At the v2-sregTM level, a (11-20)-oriented PdPtGe surface (P3m1) (4.1 Å thick layer) shows a work function of 4.88 eV.